Computed values

P substituting for Si in atomic plane 2 of the interface between amorphous Ti$_{0.50}$(Si,Ge)0.50 and Si$_{0.5}$Ge$_{0.5}$ (site 2, coordinated by 2 Ge and 2 Si, sample 12)
functional: r²SCAN
ΔV on dopant incorporation: 0.611 Å^3
residual energy after dopant removal: 0.00098 eV
absolute residual volume change after dopant removal: 0.17 Å^3

As for Si in the film (site 11, with 5 Ti and 2 Si as neighbours) at a contact of amorphous Ti0.50Si0.50 on Si, sample 6
functional: r²SCAN
ΔV on dopant incorporation: 1.92 Å^3
residual energy after dopant removal: 0.0014 eV
absolute residual volume change after dopant removal: 0.20 Å^3

Ga for Si in the film (site 13, with 6 Ti and 1 Si as neighbours) at a contact of amorphous Ti0.50Si0.50 on Si, sample 8
functional: r²SCAN
ΔV on dopant incorporation: 2.51 Å^3
residual energy after dopant removal: 0.0019 eV
absolute residual volume change after dopant removal: 0.024 Å^3

S impurity occupying Si site 3 in layer 4 of an amorphous Ti$_{0.50}$(Si,Ge)0.50 contact to Si$_{0.5}$Ge$_{0.5}$ (2 Ge and 2 Si neighbors, wide sample 6)
functional: r²SCAN
ΔV on dopant incorporation: 7.44 Å^3
residual energy after dopant removal: 0.0017 eV
absolute residual volume change after dopant removal: 0.20 Å^3

S for Si in the film (site 1, with 3 Ti and 3 Si as neighbours) at a contact of amorphous Ti0.50Si0.50 on Si, sample 13
functional: r²SCAN
ΔV on dopant incorporation: -6.71 Å^3
residual energy after dopant removal: -9e-05 eV
absolute residual volume change after dopant removal: 0.044 Å^3

B dopant occupying Si site 1 in plane 1 of an amorphous Ti$_{0.50}$Si$_{0.50}$ contact to Si (1 Ti and 4 Si nearest neighbors, sample 23)
functional: r²SCAN
ΔV on dopant incorporation: -8.07 Å^3
residual energy after dopant removal: 0.00038 eV
absolute residual volume change after dopant removal: 0.027 Å^3

phosphorus dopant replacing silicon at site 1 of atomic plane 5 (coordinated by 4 Si) at the interface between silicon and amorphous Hf$_{0.50}$Si$_{0.50}$, sample 2
functional: r²SCAN
ΔV on dopant incorporation: 2.00 Å^3
residual energy after dopant removal: 0.00025 eV
absolute residual volume change after dopant removal: 0.33 Å^3

carbon impurity occupying germanium site 2 in plane 2, surrounded by 2 Ge and 2 Si, at an amorphous Ti$_{0.62}$(Si,Ge)0.38 contact on Si$_{0.5}$Ge$_{0.5}$ (sample 1)
functional: r²SCAN
ΔV on dopant incorporation: -17.6 Å^3
residual energy after dopant removal: -0.00015 eV
absolute residual volume change after dopant removal: 0.25 Å^3

Ga substituting for Si in atomic plane 2 of the interface between amorphous Ti$_{0.50}$(Si,Ge)0.50 and Si$_{0.5}$Ge$_{0.5}$ (site 1, coordinated by 1 Ge and 3 Si, sample 13)
functional: r²SCAN
ΔV on dopant incorporation: 0.397 Å^3
residual energy after dopant removal: 0.0010 eV
absolute residual volume change after dopant removal: 0.054 Å^3

Se for Si in the film (site 8, with 5 Ti and 3 Si as neighbours) at a contact of amorphous Ti0.50Si0.50 on Si, wide sample 9
functional: r²SCAN
ΔV on dopant incorporation: 10.1 Å^3
residual energy after dopant removal: 0.32 eV
absolute residual volume change after dopant removal: 3.3 Å^3

phosphorus dopant replacing silicon at site 1 of atomic plane 5 (coordinated by 4 Si) at the interface between silicon and amorphous Ti$_{0.50}$Si$_{0.50}$, sample 17
functional: r²SCAN
ΔV on dopant incorporation: -1.19 Å^3
residual energy after dopant removal: -3e-05 eV
absolute residual volume change after dopant removal: 0.076 Å^3

Al impurity occupying Si site 1 in layer 2 of an amorphous Ti$_{0.50}$(Si,Ge)0.50 contact to Si$_{0.5}$Ge$_{0.5}$ (2 Ge and 2 Si neighbors, wide sample 7)
functional: r²SCAN
ΔV on dopant incorporation: 0.258 Å^3
residual energy after dopant removal: 0.0014 eV
absolute residual volume change after dopant removal: 0.28 Å^3